{"formula": "In5AlAs6", "sg": "Pm", "case": "V(As)× (site 3 of 6), calculated in a cell of 24 atoms", "xc": "PBEsol", "remark": "doubtful", "total magnetic moment per cell [μ_B]": 0.000, "largest single-site spin moment (m_max) [μ_B]": 0.000}
{"formula": "Ag3CuCl4", "sg": "I-42m", "case": "Mn(Cu), sublattice concentration 1/4", "xc": "N12", "remark": "doubtful: the moment doesn't fit the electron count, so bands are partly filled on this k-mesh", "total magnetic moment per cell [μ_B]": 4.79, "largest single-site spin moment (m_max) [μ_B]": 4.158}
{"formula": "Mg3Cd5Se8", "sg": "Pm", "case": "As substituting for Se (site 6 of 6), 1 in 16", "xc": "AM05", "total magnetic moment per cell [μ_B]": 1, "largest single-site spin moment (m_max) [μ_B]": 0.536}
{"formula": "BaCu2O2", "sg": "I41/amd", "case": "Cs(Ba), sublattice concentration 1/6", "xc": "r2SCAN+rVV10", "total magnetic moment per cell [μ_B]": 0.994, "largest single-site spin moment (m_max) [μ_B]": 0.131}
{"formula": "LaCrF6", "sg": "Fm-3m", "case": "Cu(i)×, calculated in a cell of 32 atoms", "xc": "PBEsol", "remark": "doubtful: two programs disagree under PBEsol", "total magnetic moment per cell [μ_B]": 11}
{"formula": "ZnGa2SnN4", "sg": "Pmm2", "case": "substitutional vanadium impurity at the Sn site, sublattice concentration 1/4", "xc": "r2SCAN", "total magnetic moment per cell [μ_B]": 1, "largest single-site spin moment (m_max) [μ_B]": 0.826}
{"formula": "In7AlPAs7", "sg": "Pmm2", "case": "V(As)× (site 2 of 7), calculated in a cell of 32 atoms", "xc": "r2SCAN", "remark": "doubtful", "total magnetic moment per cell [μ_B]": 0.406, "largest single-site spin moment (m_max) [μ_B]": 0.046}
{"formula": "BaMgPF", "sg": "P4/nmm", "case": "V(Mg)×, calculated in a cell of 64 atoms", "xc": "MS0", "total magnetic moment per cell [μ_B]": 2, "largest single-site spin moment (m_max) [μ_B]": 0.179}
{"formula": "Mg2Zn4S3Se3", "sg": "Cm", "case": "neutral Zn vacancy (site 4 of 4), 24-atom cell", "xc": "SCAN+rVV10", "remark": "doubtful: the moment doesn't fit the electron count, so bands are partly filled on this k-mesh", "total magnetic moment per cell [μ_B]": 1.664, "largest single-site spin moment (m_max) [μ_B]": 0.298}
{"formula": "K3PdH5", "sg": "P4/mbm", "case": "Ba(K) (10-fold site), sublattice concentration 1/12", "xc": "mTASK", "total magnetic moment per cell [μ_B]": 1, "largest single-site spin moment (m_max) [μ_B]": 0.082}
{"formula": "H3CuZnO3Cl", "sg": "P21/m", "case": "V(O)× (site 1 of 2), calculated in a cell of 36 atoms", "xc": "MS1", "total magnetic moment per cell [μ_B]": 2, "largest single-site spin moment (m_max) [μ_B]": 0.698}
{"formula": "Sr3Sc4O9", "sg": "R3", "case": "Ca(Sc) (site 2 of 4), sublattice concentration 1/8", "xc": "PBEsol", "total magnetic moment per cell [μ_B]": 1, "largest single-site spin moment (m_max) [μ_B]": 0.154}
{"formula": "Zn5SSe3Te", "sg": "R3m", "case": "As(S), sublattice concentration 1/4", "xc": "r2SCAN+D4", "remark": "doubtful", "total magnetic moment per cell [μ_B]": 0.482, "largest single-site spin moment (m_max) [μ_B]": 0.057}
{"formula": "KCrS2", "sg": "R3m", "case": "Mg(Cr), sublattice concentration 1/7", "xc": "r2SCAN", "total magnetic moment per cell [μ_B]": 17, "largest single-site spin moment (m_max) [μ_B]": 2.920}
{"formula": "Ba3TiFe2O9", "sg": "P-3m1", "case": "Zn(Fe) (site 3 of 3), sublattice concentration 1/4", "xc": "rSCAN", "total magnetic moment per cell [μ_B]": 8, "largest single-site spin moment (m_max) [μ_B]": 2.432}
{"formula": "Cs2TiF6", "sg": "Fm-3m", "case": "Sb substituting for Ti, 1 in 4", "xc": "PBEsol", "total magnetic moment per cell [μ_B]": 1, "largest single-site spin moment (m_max) [μ_B]": 0.209}
{"formula": "anti-ThCr2Si2-type Gd2BiO2", "case": "Ta(Gd), doped with 10% tantalum", "xc": "HSE06", "total magnetic moment per cell [μ_B]": 63.12, "largest single-site spin moment (m_max) [μ_B]": 6.931}
{"formula": "BaB2GeO6", "sg": "R-3", "case": "N(O), sublattice concentration 1/24", "xc": "r2SCAN", "total magnetic moment per cell [μ_B]": 1, "largest single-site spin moment (m_max) [μ_B]": 0.507}
{"formula": "Hf4CrN3", "sg": "P63/mmc", "case": "C(N) (site 2 of 2), doped with 5.56% carbon", "xc": "HSE06", "total magnetic moment per cell [μ_B]": 18, "largest single-site spin moment (m_max) [μ_B]": 3.439}
{"formula": "Tl2AlF5", "sg": "Cmcm", "case": "Cd(Tl), sublattice concentration 1/8", "xc": "r2SCAN", "total magnetic moment per cell [μ_B]": 1, "largest single-site spin moment (m_max) [μ_B]": 0.248}
{"formula": "LiAlSe2", "sg": "I-42d", "case": "neutral Al vacancy, 32-atom cell", "xc": "r2SCAN", "total magnetic moment per cell [μ_B]": 1, "largest single-site spin moment (m_max) [μ_B]": 0.418}
{"formula": "SrRu2O6", "sg": "P-31m", "case": "Ir(Ru), sublattice concentration 1/6", "xc": "LDA", "remark": "doubtful", "total magnetic moment per cell [μ_B]": 0.001, "largest single-site spin moment (m_max) [μ_B]": 0.000}
{"formula": "In7NP6", "sg": "Imm2", "case": "neutral In vacancy (site 4 of 4), 28-atom cell", "xc": "PBEsol+D3(BJ)", "total magnetic moment per cell [μ_B]": 1.041, "largest single-site spin moment (m_max) [μ_B]": 0.450}
{"formula": "GaAl2BN4", "sg": "I-4", "case": "Ge(Ga), sublattice concentration 1/5", "xc": "r2SCAN", "remark": "doubtful: the moment doesn't fit the electron count, so bands are partly filled on this k-mesh", "total magnetic moment per cell [μ_B]": 0.559, "largest single-site spin moment (m_max) [μ_B]": 0.007}
{"formula": "ScVCr2O6", "sg": "R3", "case": "neutral Cr-on-Sc antisite, 40-atom cell", "xc": "r2SCAN+rVV10", "total magnetic moment per cell [μ_B]": 13, "largest single-site spin moment (m_max) [μ_B]": 2.564}
{"formula": "beta-Ge3N4", "case": "Mg(Ge), sublattice concentration 1/12", "xc": "LDA", "remark": "doubtful: the moment doesn't fit the electron count, so bands are partly filled on this k-mesh", "total magnetic moment per cell [μ_B]": 1.452, "largest single-site spin moment (m_max) [μ_B]": 0.181}
{"formula": "AgCuAl2S4", "sg": "I-42m", "case": "Ge(Al), sublattice concentration 1/8", "xc": "PBEsol", "remark": "doubtful", "total magnetic moment per cell [μ_B]": 0.101, "largest single-site spin moment (m_max) [μ_B]": 0.017}
{"formula": "chalcopyrite AgGaTe2", "case": "Se(Ga), sublattice concentration 1/8", "xc": "AM05", "total magnetic moment per cell [μ_B]": 0.962, "largest single-site spin moment (m_max) [μ_B]": 0.303}
{"formula": "SnSi10C", "sg": "Pm", "case": "V(Si)× (site 1 of 10), calculated in a cell of 48 atoms", "xc": "PBEsol", "remark": "doubtful", "total magnetic moment per cell [μ_B]": 0.186, "largest single-site spin moment (m_max) [μ_B]": 0.017}
{"formula": "AgZn2InTe4", "sg": "I-42m", "case": "Pb(In), sublattice concentration 1/4", "xc": "PBEsol", "remark": "doubtful", "total magnetic moment per cell [μ_B]": 0.496, "largest single-site spin moment (m_max) [μ_B]": 0.051}
{"formula": "BrCl", "sg": "Cmcm", "case": "H(i)×, calculated in a cell of 32 atoms", "xc": "r2SCAN+D3(BJ)", "total magnetic moment per cell [μ_B]": 1, "largest single-site spin moment (m_max) [μ_B]": 0.232}
{"formula": "MgH6Cu3O6Cl2", "sg": "P-3m1", "case": "Mg(Cu)×, calculated in a cell of 36 atoms", "xc": "PBEsol", "total magnetic moment per cell [μ_B]": 5, "largest single-site spin moment (m_max) [μ_B]": 0.633}